Formula	Space group	Case	Functional	Remark	Result
InSiTe$_3$	P-31m	-	DFT (LDA)	-	theoretical HOMO-LUMO energy gap ΔE$_{HL}$ 0.091 eV
CaNi$_4$O$_8$	R-3m	substitutional sulfur on the oxygen site (S$_{O}$) (site 1 of 2), 1 in 16	optPBE-vdW	doubtful: it includes the strain energy of another functional's geometry	ΔE$_{sub}$ 1.0 eV
ordered ScSe$_{0.5}$S$_{0.5}$	R3m	(11-20)-oriented surface, 7.3 Å film	DFT-r2SCAN	-	work function φ 3.2 eV
MgAgZn2Se4	I-42m	neutral Ar interstitial, 32-atom cell	DFT-PBEsol	doubtful: the cells may differ in a second way, such as a distortion that only some of them made, so their differences needn't come from the stated change	density of electronic states g(E) within roughly 0.4 eV on either side of the Fermi level 0.337 states/eV per atom
LaRh$_2$NiGa$_4$	R-3m	neutral gallium-on-nickel antisite (Ga$_{Ni}$), 32-atom cell, from the pure elements	DFT-r2SCAN	-	energy of formation 1.6 eV
NbRhCo$_4$	F-43m	substitutional iron on the cobalt site (Fe$_{Co}$), 1 in 16	DFT (LDA)	-	density of electronic states g(E) within roughly 0.4 eV on either side of the Fermi level 1.436 states/eV per atom; spin polarisation in the vicinity of the Fermi level -45.24 %; net spin magnetisation per cell 21.71 μB; maximum site-projected spin moment 2.134 μB
BaBOF$_3$	P2$_1$/c	substitutional silicon on the boron site (Si$_{B}$), 1 in 8	DD-RSH-CAM	doubtful	theoretical largest energy gap near the Fermi level 5.197 eV
Ga$_2$Al$_2$P$_3$As	C2	neutral phosphorus-on-arsenic antisite (P$_{As}$), 32-atom cell	DFT-HSE06	-	theoretical largest energy gap near the Fermi level 2.111 eV; theoretical HOMO-LUMO energy gap ΔE$_{HL}$ 2.111 eV